Within optB88-vdW, ZnCr2Se4 [Fd-3m] is found to have a calculated lowest direct bandgap of 0.18 eV. In the lab, it shows an optical gap of 1.3 eV (spinel, 298 K).
orthorhombic MoI2 (molybdenum(II) iodide) [#64] was studied in rVV10, where its calculated lowest direct bandgap equals 1.52 eV.